Mg₄B₆O₁₃ (space group I4̄3m); DFT-r2SCAN; ρ 2.94 g/cm^3; energy relative to competing phases 19 meV per atom; atomization energy per atom 6.29 eV atom⁻¹
CaCu3O4 (space group Pm-3n); r2SCAN+U; maximum zone-center phonon frequency without the nonanalytic correction 567 cm^-1; strongest IR peak intensity normalized to the sum of all IR intensities 49 %; band strength A of the most intense infrared absorption 1868 km/mol per formula unit; total IR intensity per unit volume 44.63 km/mol per Å³
tungsten sulfoselenide (space group Cm); r2SCAN+rVV10; average volume per atom 19 Å3/atom
lanthanum niobium tungsten oxide (La₂Nb₁₂W₃O₃₇) (space group C2/m), (201̄) surface; DFT-PBEsol; WF 3.1 eV
boron phosphide (space group P6₃mc), temperature: 300; DFT-r2SCAN; κL along the highest-κ direction at 300 K (r2SCAN, BTE) 389.95 W/mK; κL (avg., isotopically pure, 300 K, r2SCAN-BTE) 372.26 W/mK; four-phonon (4ph) share of scattering among the phonons responsible for heat transport at 300 K from the Peierls–Boltzmann equation in r2SCAN 1.7 %; phonon mean free path at 50% cumulative lattice thermal conductivity at 300 K (BTE, r2SCAN) 667.8 nm; κph,a (300 K, r2SCAN BTE) 389.95 W/mK; r2SCAN lattice thermal conductivity κL in the b direction at 300 K from the phonon Boltzmann equation 389.95 W/mK [expt.: BP (cubic, F-43m): thermal conductivity = 500 W/(m K) (298 K)]
SiNF7 (space group R3m); DFT-HSE06; calculated minimum vertical gap between the valence and conduction bands 8.79 eV
ordered Li₃Sn₀.₅Ge₀.₅ (space group P4/mmm); DFT-PBEsol; magnetic moment per atom 0.0 μB per atom
YAg₂Zn₂(AsO₄)₃ (space group I4₁/acd); DFT-r2SCAN; magnetic moment per atom 0.0 μB per atom
thallium copper oxide (TlCuO) (space group I4/m), temperature: 300; Boltzmann equation in PET-MAD, on a structure that the potential relaxed and DFT didn't; mean lattice thermal conductivity κL at 300 K (BTE, machine learning potential) 0.71 W/mK; BTE-calculated κ_latt in the direction of easiest heat flow at 300 K (ML interatomic potential) 0.80 W/mK; lattice contribution to the thermal conductivity at 300 K, minimized over direction (Boltzmann equation, ML interatomic potential) 0.67 W/mK; lattice thermal conductivity anisotropy ratio κ_max/κ_min at 300 K (BTE, machine-learned potential) 1.20; orientation-averaged phonon thermal conductivity at 300 K excluding phonon-isotope scattering (BTE with MLIP force constants) 0.72 W/mK; phonon ⟨Γ/ω⟩ at 300 K (MLIP, BTE) 5.57 %
Rh₂Zn intermetallic (space group R3̄m); rev-vdW-DF2; average volume per atom 14 Å3/atom
sodium holmium selenide (NaHoSe₂) (space group R3̄m), carriers: electrons; a thermal average over PBEsol's bands (fitted to HSE06's); n-type conductivity effective mass from HSE06 bands 0.478 m₀
Hg₂SiTe₄ (space group I4̄); r2SCAN+rVV10; average volume per atom 32 Å3/atom